compound  case  theory  remark  electric quadrupole coupling constant C_Q of the O-17 nucleus [MHz]
low-density non-crystalline InGaZnO4 (mass density 5.24 g/cm³)  O atom (bonded to 3 Ga at 1.85 to 1.92 Å), defect-free, quenched sample 2  LAK on r²SCAN geometries  such values missed their lab check; a learned potential made the glass  5.56